First-principles data

Calculations on BiKSr [P4/nmm, no. 129] with r2SCAN+rVV10 yield a ρ_calc of 4.13 g/cm³, an energy above the convex hull of competing phases of 55 meV atom⁻¹ and an energy of cohesion of 2.63 eV/atom.
Calculations on BaNi2Te2 [I4/mmm] with DFT (r2SCAN) yield a ρ_calc of 7.11 g/cm³, an energy above the convex hull of competing phases of 210 meV atom⁻¹, an energy of cohesion of 3.90 eV/atom and a N(E_F) of 0.72 per eV per atom.
Calculations on TeI [Cm] with optB86b-vdW yield a ρ_calc of 5.74 g/cm³. In experiments on TeI (β, C2/m), the density is 5.57 g/cm³ (single crystal, observed density, direct density measurement).
With DFT (r2SCAN), we obtain for Cu₃FeS₈ [R3̄, no. 148] a ρ_calc of 4.55 g/cm³, an energy above the convex hull of competing phases of 21 meV atom⁻¹, an energy of cohesion of 3.59 eV/atom and a N(E_F) of 0.36 per eV per atom. When Cu3FeS8 (fukuchilite, pyrite group, Pa-3) is measured, the density is 4.8 g/cm³ (calculated from X-ray cell).
With r2SCAN+rVV10, we obtain for Cs₂GeMgSe₄ [I4̄2m, no. 121] a ρ_calc of 4.50 g/cm³, an energy above the convex hull of competing phases of 36 meV atom⁻¹ and an energy of cohesion of 3.42 eV/atom.
With DFT (r2SCAN), we obtain for LaAuAl [I41md] a ρ_calc of 8.02 g/cm³, an energy of cohesion of 4.42 eV/atom and a N(E_F) of 0.97 per eV per atom.
With r2SCAN+rVV10, we obtain for K3BP2 [Immm] a ρ_calc of 1.82 g/cm³, an energy above the convex hull of competing phases of 17 meV atom⁻¹ and an energy of cohesion of 3.22 eV/atom. When K3BP2 (monoclinic) is measured, the density is 1.802 g/cm³ (single crystal, X-ray density).
With DFT (r2SCAN), we obtain for Li3PdHF2 [P4mm] a ρ_calc of 4.29 g/cm³, an energy above the convex hull of competing phases of 77 meV atom⁻¹, an energy of cohesion of 3.76 eV/atom and a N(E_F) of 0.08 per eV per atom.